Calculated properties

Compound  Case  Method  Remark  Result
TiN(111) slab capped by a complete layer of NH in place of the next N plane  C atom (in C2H5Zn; bonded to 3 H and C) of the adsorbed product of the step N-H* + ZnEt2 → N-ZnEt* + C2H6, coverage 1.08 × 10¹⁴ cm⁻²  r2SCAN ΔSCF on r2SCAN+rVV10 geometries  not checked against measurements; an idealized termination; the product may have lower forms  initial-state part of the C 1s shift (relative to C bonded to 3 H and C in gaseous ZnEt2, after adding the adsorbate-free surface's work function) -0.64 eV
clean Co(0001)  C atom (bonded to H and 2 N; C-N 1.32 to 1.34 Å) of intact adsorbed 1,2,4-triazole, coverage 1.19 × 10¹⁴ cm⁻²  r2SCAN ΔSCF on r2SCAN+rVV10 geometries  not checked against measurements  initial-state part of the C 1s shift (relative to C bonded to H and 2 N in gaseous triazole, 1.32 and 1.34 Å from its heavy neighbours, after adding the adsorbate-free surface's work function) 1.46 eV